Calculated properties

BEEF-vdW run on monoclinic KHS in P21/m, +2.4% biaxial strain in the (001) plane finished: strain energy Es = 2.364 meV/atom, average in-plane normal stress (+ tensile, − compressive) = 0.697 GPa
DFT (PBEsol) run on trigonal K4SeSO6 in P3m1, -3% biaxial strain in the (0001) plane finished: strain energy Es = 6.263 meV/atom, average in-plane normal stress (+ tensile, − compressive) = -1.837 GPa
AM05 run on orthorhombic Mg3HgS4 in Cmmm, +5.4% shear strain between [100] and [010] finished: strain energy Es = 6.889 meV/atom, stress in shear = 2.203 GPa
GFN1-xTB (tight binding) run on trigonal Ga5AlP4As2 in P3m1, -1% uniaxial strain along [11-20] finished: strain energy Es = 0.486 meV/atom, axial stress under uniaxial loading (tensile positive) = -0.686 GPa
DFT (r2SCAN) run on rhombohedral Sc2InAlN4 in R-3m, +1% uniaxial strain along [0001] finished: strain energy Es = 1.291 meV/atom, axial stress under uniaxial loading (tensile positive) = 4.110 GPa
DFT (PBEsol) run on orthorhombic AlNbO4 in Cmmm, +1% biaxial strain in the (100) plane finished: strain energy Es = 3.573 meV/atom, average in-plane normal stress (+ tensile, − compressive) = 5.604 GPa
SCAN+rVV10 run on zinc blende CdS, +3% shear strain between [110] and [001] finished: strain energy Es = 2.091 meV/atom, stress in shear = 0.820 GPa
DFT (PBEsol) run on scheelite-type ZrSiO4, +1.6% biaxial strain in the (001) plane finished: strain energy Es = 7.412 meV/atom, average in-plane normal stress (+ tensile, − compressive) = 7.445 GPa
MACE-MPA-0 (machine-learned potential) run on orthorhombic SrCaCdAsSb in Cmc21, +1% uniaxial strain along [100] finished: strain energy Es = 0.553 meV/atom, axial stress under uniaxial loading (tensile positive) = 0.599 GPa
DFT (PBEsol) run on chalcopyrite CdGeAs2 in I-42d, +1.2% shear strain between [001] and [110] finished: strain energy Es = 0.429 meV/atom, stress in shear = 0.459 GPa
MACE-MPA-0 (machine-learned potential) run on orthorhombic Cu2GeS2Se in Imm2, +1% biaxial strain in the (001) plane finished: strain energy Es = 0.886 meV/atom, average in-plane normal stress (+ tensile, − compressive) = 0.711 GPa
PET-OMAD-S (machine-learned potential) run on cubic Zn4OTe3 in P-43m, -1.5% biaxial strain in the (001) plane finished: strain energy Es = 2.664 meV/atom, average in-plane normal stress (+ tensile, − compressive) = -1.240 GPa